PBEsol on rescaled r²SCAN geometries gives cleavage on the (111) plane of cubic AlN (F-43m) (cut between atomic planes 1.89 Å apart, with Al outermost on one side and N on the other) (remark: not checked against measurements; may depend on the slab's thickness) an ideal work of separation to form two surfaces relaxed with (1×1) periodicity of 7.30 J/m^2 and an unrelaxed cleavage energy (total for both faces) of 8.06 J/m^2.
r²SCAN gives cleavage on the (10-10) plane of hexagonal GaP (P63mc) (wurtzite structure, cut between atomic planes 2.22 Å apart, with Ga and P outermost on both sides) (remark: not checked against measurements) an ideal work of separation to form two surfaces relaxed with (1×1) periodicity of 1.564 J/m^2, an unrelaxed cleavage energy (total for both faces) of 2.54 J/m^2, a peak tensile stress in unrelaxed cleavage of 18.6 GPa, an opening displacement at peak traction of 0.55 Å and an ideal work of separation per severed bond (no relaxation) of 1.93 eV.
r²SCAN+rVV10 on r²SCAN geometries predicts that cleavage on the (011) plane of orthorhombic SnCu3 (Pmmn) (D0a structure, axes b < c < a, cut between atomic planes 0.61 Å apart, with Cu outermost on both sides) (remark: not checked against measurements) has an ideal work of separation to form two surfaces relaxed with (1×1) periodicity of 2.87 J/m^2, an unrelaxed cleavage energy (total for both faces) of 3.31 J/m^2 and an ideal cleavage strength (rigid separation, estimated at the opening where the r2SCAN stress peaks) of 18.0 GPa.
PBEsol on rescaled r²SCAN geometries predicts that cleavage on the (100) plane of cubic AlFe (Pm-3m) (cut between atomic planes 1.42 Å apart, with Fe outermost on one side and Al on the other, reconstructed in a cell of 5.68 × 5.68 Å) (remark: not checked against measurements) has a relaxed work of separation W_sep for the lowest-energy structure found with r2SCAN (both surfaces combined) of 5.75 J/m^2.
r²SCAN predicts that cleavage through a sheet of As on Ru sites in the (0001) plane of hexagonal Ru (P63/mmc) (3.95 As per nm² or 1 per 4 primitive cells of the plane, neutral cell, cut between atomic planes 2.13 Å apart) (remark: not checked against measurements; r2SCAN probably overstates the clean faces' magnetism) has a relaxed cleavage energy (sum over both faces) of 4.45 J/m^2.
r²SCAN+rVV10 on r²SCAN geometries gives cleavage on the (11-20) plane of ZrB2 (P6/mmm) (AlB2-type structure, with a stepped cut in a cell of 5.49 × 7.10 Å) (remark: not checked against measurements) a relaxed work of separation W_sep for the lowest-energy structure found with r2SCAN (both surfaces combined) of 7.21 J/m^2.
r²SCAN predicts that cleavage on the (110) plane of CuPd (Pm-3m) (cut between atomic planes 2.11 Å apart, with Cu and Pd outermost on both sides) (remark: not checked against measurements) has an ideal work of separation to form two surfaces relaxed with (1×1) periodicity of 3.26 J/m^2, an unrelaxed cleavage energy (total for both faces) of 3.26 J/m^2, a peak tensile stress in unrelaxed cleavage of 23.2 GPa, an opening displacement at peak traction of 0.5 Å and an ideal work of separation per severed bond (no relaxation) of 0.32 eV.
r²SCAN predicts that cleavage on the (10-10) plane of hexagonal SiC (P63mc) (6H polytype, a cut that shares one atomic plane's atoms between the two sides, with Si and C outermost on both sides) (remark: not checked against measurements; may depend on the slab's thickness) has an ideal work of separation to form two surfaces relaxed with (1×1) periodicity of 6.82 J/m^2.
r²SCAN predicts that cleavage on the (110) plane of cubic BN (F-43m) (cut between atomic planes 1.28 Å apart, with B and N outermost on both sides, reconstructed in a cell of 2.55 × 7.22 Å) (remark: not checked against measurements) has a relaxed work of separation W_sep for the lowest-energy structure found with r2SCAN (both surfaces combined) of 5.37 J/m^2.
r²SCAN+rVV10 on r²SCAN geometries gives cleavage on the (100) plane of cubic Ge (Fd-3m) (cut between atomic planes 1.42 Å apart) (remark: not checked against measurements) an ideal work of separation to form two surfaces relaxed with (1×1) periodicity of 3.49 J/m^2, an unrelaxed cleavage energy (total for both faces) of 3.72 J/m^2 and an ideal cleavage strength (rigid separation, estimated at the opening where the r2SCAN stress peaks) of 25.0 GPa.
r²SCAN gives cleavage through a sheet of Bi on Cu sites in the (111) plane of Cu (Fm-3m) (9.04 Bi per nm² or 1 per 2 primitive cells of the plane, neutral cell, cut between atomic planes 2.06 Å apart) (remark: not checked against measurements; the guests by themselves already part the crystal) a relaxed cleavage energy (sum over both faces) of 0.957 J/m^2.
GGA-PBEsol gives cleavage through a sheet of La on Co sites in the (0001) plane of hexagonal Co (P63/mmc) (4.78 La per nm² or 1 per 4 primitive cells of the plane, neutral cell, cut between atomic planes 1.98 Å apart) (remark: not checked against measurements) a relaxed cleavage energy (sum over both faces) of 1.855 J/m^2.